DFT results

Formula & Symmetry & System & Functional & Remark & Result & measured \\
\hline
orthorhombic SnCu$_{3}$Ni$_{3}$Li & Amm2, #38 & -2.4% (100) biaxial strain, out-of-plane dimension fixed & GGA-PBEsol & - & DOS within ~0.2 eV of E$_{F}$ 0.446 states/eV per atom; total energy per atom referenced to zero strain 16.14 meV per atom; ⟨σ$_{∥}$⟩ (tension positive) -9.395 GPa & - \\
rhombohedral BiAu$_{2}$Cl & R3m, #160 & - & GGA-PBE & - & volume per atom 29 A^3/atom & - \\
Al2PAs & R3m & +1.5% uniaxial strain along [0001] & GGA-PBE & - & volume per atom 22 A^3/atom & - \\
cubic PbMg$_{4}$SiO$_{8}$ & F-43m, #216 & - & GGA-PBEsol & - & electron effective mass 0.24 m_0 & - \\
wolframite nickel(II) tungstate & - & -0.75% [001] uniaxial strain & PBEsol+U & - & magnetic moment 0.3 μB/atom & - \\
rhombohedral YAlO$_{3}$ (yttrium monoaluminate) & R32, #155 & - & HSE & - & calculated band gap 5.8 eV & - \\
rhombohedral NaInO$_{2}$ (sodium indate) & R-3m, #166 & - & PBE+D4 & doubtful; without LO-TO splitting & top zone-centre optical mode 557 cm⁻¹ & - \\
orthorhombic SrTiO$_{3}$ (strontium titanium oxide) & Amm2, #38 & - & MS2 & doubtful & calculated min. direct gap 2.604 eV & SrTiO3 (Pm-3m): smallest direct gap = 3.74 eV (photoelectrolysis quantum efficiency) \\
tetragonal Pd$_{2}$FeMn & P4/mmm, #123 & cell parameters taken from MnFeNi$_{2}$ & GGA-PBE & - & average nearest-neighbor distance ⟨d$_{NN}$⟩ 2.527 Å; average distance from the Pd site to its 12 nearest neighbors 2.527 Å & - \\
rhombohedral CuAl & R-3m, #166 & - & GGA-PBEsol & without LO-TO splitting & top zone-centre optical mode 308 cm⁻¹ & - \\
Cd6SeSTe4 & P3 & +2.4% uniaxial strain along [1-100] & Stillinger-Weber (force field) & - & total energy per atom referenced to zero strain 3.430 meV per atom; axial stress under uniaxial loading (tensile positive) 1.469 GPa & - \\
orthorhombic In$_{2}$CuAg & Pmmm, #47 & - & r²SCAN & - & E$_{form}$ 0.1 eV per atom & - \\
tetragonal CdPbS$_{2}$ & P4/mmm, #123 & - & LAK & - & DOS within ~0.2 eV of E$_{F}$ 0.073 states/eV per atom & - \\
Hf5CN4 & R-3m & -0.75% biaxial strain in the (0001) plane & DFT-LDA & - & volume per atom 11 A^3/atom & - \\
rhombohedral Al$_{3}$BiO$_{6}$ & R3, #146 & - & SevenNet-0 (machine-learned potential) & - & lowest optical phonon frequency at Γ (imaginary shown as negative) 118.1 cm⁻¹ & - \\
bcc titanium & - & - & GFN1-xTB (tight binding) & - & total energy with respect to the face-centered cubic phase 151.0 meV per atom & - \\
WMoO6 & P4212 & - & HSE06@PBE & - & calculated band gap 2.1 eV & - \\
trigonal SnHg$_{2}$MgO$_{5}$ & P3m1, #156 & - & PBE+D3(BJ) & - & volume per atom 14 A^3/atom & - \\
Ba3Mn2O8 & R-3m & - & r²SCAN & - & calculated band gap 1.7 eV & - \\
monoclinic Al$_{2}$NiCo & P2/m, #10 & +1.5% (010) biaxial strain, out-of-plane dimension fixed & GGA-PBEsol & - & magnetic moment 0.2 μB/atom & - \\
chalcopyrite MgSiSb$_{2}$ & - & - & HSE06@PBE & - & calculated band gap 1.4 eV & - \\
tetragonal PIrO$_{3}$ & P4mm, #99 & under 5 GPa pressure & GGA-PBEsol & - & a-axis lattice constant 3.882 Å; c-axis lattice parameter 3.853 Å; ρ 7.755 g/cm^3; average nearest-neighbor distance ⟨d$_{NN}$⟩ 1.979 Å; average first-shell bond length around the Ir site 1.906 Å & - \\
trigonal MoW$_{2}$S$_{6}$ & P3m1, #156 & - & GW (G0W0 from PBE) & - & calculated band gap 1.4 eV & - \\
FeTe & F-43m & - & LAK & not the ground state; doubtful: it includes the strain energy of another functional's geometry & E$_{form}$ 0.4 eV per atom & - \\